r2SCAN+D3(BJ)-ATM run on ZrSSe in Pmn2_1, 2D slab, 3 layers (remark: doubtful) finished: ionization potential = 6.19 eV
r2SCAN+D3(BJ) run on HBiSe2O6 in Cc, 2D slab, 1 layer (remark: doubtful) finished: ionization potential = 6.23 eV
GGA-PBEsol run on AgMgRbTe2, slab model of the (100) surface, about 9 Å thick finished: ionization potential = 4.26 eV
HSE run on BaThSb2 in R-3m, (11-20) surface, 11.5 Å film finished: ionization potential = 3.64 eV
HSE run on TiWO4 (100) in P2_12_12, 9.3 Å film finished: ionization potential = 6.05 eV
WC run on MgCN2 (11-20) in P6_3/mmc, 6.5 Å film finished: ionization potential = 5.40 eV
r2SCAN+D3(BJ)-ATM run on TiBaO3 (110) in C2/c, 15.1 Å film finished: ionization potential = 5.69 eV
v2-sregTM run on Si4C3Ge in Pmn21, (100) surface, 8.0 Å film finished: ionization potential = 4.91 eV